First-principles data

Crystal	Functional	Remark	Migration energy of the Mo–vacancy pair on Ru sites along [1-210] [eV]	Migration energy of the Mo–vacancy pair on Ru sites along [10-1-1] [eV]
Mo diffusion along the (10-12)[1-210] symmetric tilt grain boundary in hcp Ru	r²SCAN	this method missed its lab check	2.27	2.60